Computed values

Formula  Space group  Method  Remark  Result
KFeO2  P212121  the RPA on the spins' coupling (on r²SCAN+U's orbitals)  -  E_AFM − E_FM (RPA) -311 meV per magnetic atom; exchange coupling J through a single anion (RPA) -77.8 meV
Fr3NiFe2O6  P-3  the RPA on the spins' coupling (on r²SCAN+U's orbitals)  -  E_AFM − E_FM (RPA) -383 meV per magnetic atom
FeCN3H6S2  P-1  the RPA on the spins' coupling (on r²SCAN+U's orbitals)  -  E_AFM − E_FM (RPA) -563 meV per magnetic atom
LiV3OF11  P21  the RPA on the spins' coupling (on r²SCAN+U's orbitals)  too small to rank the orders  E_AFM − E_FM (RPA) -2 meV per magnetic atom
Co(H2PO2)Cl·H2O  Pbca  the RPA on the spins' coupling (on r²SCAN+U's orbitals)  too small to rank the orders  E_AFM − E_FM (RPA) -3 meV per magnetic atom
Fe(AsF6)2F  Pnma  the RPA on the spins' coupling (on r²SCAN+U's orbitals)  -  E_AFM − E_FM (RPA) -28 meV per magnetic atom; exchange coupling J through a single anion (RPA) -14.0 meV
FeIn2AlO6  P-6m2  the RPA on the spins' coupling (on r²SCAN+U's orbitals)  -  E_AFM − E_FM (RPA) -195 meV per magnetic atom; exchange coupling J through a single anion (RPA) -48.7 meV
Ba2MnO3  C2/c  the RPA on the spins' coupling (on r²SCAN+U's orbitals)  -  E_AFM − E_FM (RPA) -97 meV per magnetic atom
MgVO2  R-3m  the RPA on the spins' coupling (on r²SCAN+U's orbitals)  -  E_AFM − E_FM (RPA) -253 meV per magnetic atom
Bi3FeO6  Cmc21  the RPA on the spins' coupling (on r²SCAN+U's orbitals)  too small to rank the orders  E_AFM − E_FM (RPA) -4 meV per magnetic atom
LaNdMn2As2Te2  P3m1  the RPA on the spins' coupling (on r²SCAN+U's orbitals)  -  E_AFM − E_FM (RPA) -190 meV per magnetic atom
lanthanum orthoferrite (LaFeO3)  -  the RPA on the spins' coupling (on r²SCAN+U's orbitals)  -  E_AFM − E_FM (RPA) -205 meV per magnetic atom; exchange coupling J through a single anion (RPA) -34.2 meV
La2CuFeO6  P21/c  the RPA on the spins' coupling (on r²SCAN+U's orbitals)  -  E_AFM − E_FM (RPA) -442 meV per magnetic atom; exchange coupling J through a single anion (RPA) -73.6 meV
Mg5V3O8  Cmcm  the RPA on the spins' coupling (on r²SCAN+U's orbitals)  -  E_AFM − E_FM (RPA) -215 meV per magnetic atom
Ni2Fe10O15(SeO3)2  R32  the RPA on the spins' coupling (on r²SCAN+U's orbitals)  -  E_AFM − E_FM (RPA) -217 meV per magnetic atom
Fe3O3(OH)3·H2O  P1  the RPA on the spins' coupling (on r²SCAN+U's orbitals)  -  E_AFM − E_FM (RPA) -164 meV per magnetic atom
Ag6MgMo10O33  P1  the RPA on the spins' coupling (on r²SCAN+U's orbitals)  too small to rank the orders  E_AFM − E_FM (RPA) -1 meV per magnetic atom
La2CuO4  Cmce  the RPA on the spins' coupling (on r²SCAN+U's orbitals)  -  E_AFM − E_FM (RPA) -196 meV per magnetic atom; exchange coupling J through a single anion (RPA) -49.1 meV
Ni14O13F2  R-3m  the RPA on the spins' coupling (on r²SCAN+U's orbitals)  -  E_AFM − E_FM (RPA) -106 meV per magnetic atom
Al3CrO6  R32  the RPA on the spins' coupling (on r²SCAN+U's orbitals)  -  E_AFM − E_FM (RPA) -88 meV per magnetic atom
Fe2O(SO4)2·8H2O  P-1  the RPA on the spins' coupling (on r²SCAN+U's orbitals)  -  E_AFM − E_FM (RPA) -196 meV per magnetic atom; exchange coupling J through a single anion (RPA) -195.5 meV
NaFe2Cl8  C2/m  the RPA on the spins' coupling (on r²SCAN+U's orbitals)  too small to rank the orders  E_AFM − E_FM (RPA) -2 meV per magnetic atom
RbLiMnTe2  I-4m2  the RPA on the spins' coupling (on r²SCAN+U's orbitals)  -  E_AFM − E_FM (RPA) -42 meV per magnetic atom; exchange coupling J through a single anion (RPA) -10.4 meV
RbMn2AsTe  I4mm  the RPA on the spins' coupling (on r²SCAN+U's orbitals)  -  E_AFM − E_FM (RPA) -287 meV per magnetic atom; exchange coupling J through a single anion (RPA) -71.7 meV